r2SCAN with HSE06 band edges gives a Ba atom occupying a Si lattice site (Ba_Si) in alpha-silicon nitride (growth environment most conducive to this defect, lattice site 6c (0.08, 0.51, 0)) (remark: further charges may be stable) a ΔH_f (E_F = E_VBM + E_g/2) of 6.29 eV.

r2SCAN with HSE06 band edges predicts that a Cl atom occupying a F lattice site (Cl_F) in Ba(PF6)F (space group P-1, #2) (2i site, fractional coordinates 0.28, 0.59, 0.59, growth regime where this defect forms most readily) (remark: further charges may be stable) has a ΔH_f (E_F = E_VBM + E_g/2) of 0.73 eV.

r2SCAN with HSE06 band edges gives interstitial Ta in M'-YTaO4 (space group P2/c) (in the growth that favours it most) a ΔH_f (E_F = E_VBM + E_g/2) of 1.80 eV.

r2SCAN with HSE06 band edges gives Sc on the Te site (Sc_Te) in Sc6TeO12 (space group R-3, #148) (in the growth limit that most favours this defect) a ΔH_f (E_F = E_VBM + E_g/2) of 1.47 eV.

r2SCAN with HSE06 band edges predicts that a Mn atom occupying a Nb lattice site (Mn_Nb) in sulvanite copper niobium sulfide (space group P-43m, #215) (in the growth limit that most favours this defect) (remark: further charges may be stable) has a ΔH_f (E_F = E_VBM + E_g/2) of 0.34 eV.

r2SCAN with HSE06 band edges predicts that a Pr atom occupying a Sr lattice site (Pr_Sr) in Sr2GaNbO6 (space group I4/m, #87) (in the growth limit that most favours this defect) (remark: further charges may be stable) has a ΔH_f (E_F = E_VBM + E_g/2) of -0.80 eV.

r2SCAN with HSE06 band edges predicts that the In self-interstitial (In_i) in indium niobate (space group P2/c, #13) (in the growth limit that most favours this defect) (remark: further charges may be stable) has a ΔH_f (E_F = E_VBM + E_g/2) of 0.63 eV.

r2SCAN with HSE06 band edges predicts that an O atom occupying a F lattice site (O_F) in AgBi4F13 (space group I-4, #82) (growth environment most conducive to this defect, lattice site 2c (0, 0.5, 0.25)) (remark: further charges may be stable) has a ΔH_f (E_F = E_VBM + E_g/2) of 0.22 eV.

r2SCAN+rVV10 with HSE06 band edges predicts that an Al vacancy (V_Al) in ordered AlSb0.75As0.25 (space group P-43m, #215) (in the growth limit that most favours this defect) has a ΔH_f (E_F = E_VBM + E_g/2) of 2.29 eV.

r2SCAN with HSE06 band edges gives Pt on the Pd site (Pt_Pd) in MgPd2PtO6 (space group Cmmm, #65) (in equilibrium with the host's decomposition products) (remark: further charges may be stable) a ΔH_f (E_F = E_VBM + E_g/2) of 0.06 eV.

r2SCAN with HSE06 band edges predicts that an Al atom occupying a Ge lattice site (Al_Ge) in α-Ga4GeO8 (in the growth limit that most favours this defect) has a ΔH_f (E_F = E_VBM + E_g/2) of 0.92 eV.

r2SCAN with HSE06 band edges gives a Cl atom occupying an O lattice site (Cl_O) in KTlO2 (space group R-3m, #166) (in the growth limit that most favours this defect) (remark: further charges may be stable) a ΔH_f (E_F = E_VBM + E_g/2) of 1.23 eV.